[vdW-DF] monoclinic Mg9Zn2CdO12 in C2/m (remark: doubtful: it includes the strain energy of another functional's geometry): excess enthalpy over a mechanical mixture of R-3m Mg3ZnO4 and R-3m Mg3CdO4 = 10.22 meV/atom